With r²SCAN + SOC, we obtain for mobile electrons in Ge₃S₁₄Y₆ (space group P3) a S (900 K, doping 1e+18 cm⁻³) of -706 μV/K, a S (900 K, doping 1e+19 cm⁻³) of -510 μV/K, a S (900 K, doping 1e+20 cm⁻³) of -313 μV/K and a S (900 K, doping 1e+21 cm⁻³) of -124 μV/K.